Calculated properties

When AlN (P63mc) is measured, the ionisation energy is 9.5 eV (air-exposed epitaxial film, unchanged after sputter and anneal, synchrotron ARUPS). With r²SCAN+rVV10, we obtain for a (110)-oriented zinc-blende AlN surface (film thickness 6.2 Å) an ionization energy of 5.9 eV.
With HSE06, we obtain for a (001)-oriented rock-salt LuN surface (film thickness 14.3 Å) an ionization energy of 3.8 eV.